Calculated properties

According to MACE-MPA-0 (machine-learned potential), Zr4Ti7MnV4 (I4mm) (remark: doubtful: the cell and its end members may not have kept one structure) has a mixing energy relative to ZrTi2V and ZrMn2V in the P4/mmm structure of 0.003 meV per atom.